According to PBE0-D3(BJ) on r²SCAN+rVV10 geometries, the reaction Si-O + CH3OH → Si-OCH3 + H-O of one molecule with one Si-O bond in amorphous SiO2 network (mean over 3 typical bonds) (remark: barely checked against measurements; a learned potential made the glass; probably about 0.2 eV too low, to judge by coupled cluster on molecules) has an E(TS) − E(free molecule) − E(empty glass) of 1.38 eV and an ETS − E(lowest state of the molecule beside the bond) of 1.55 eV.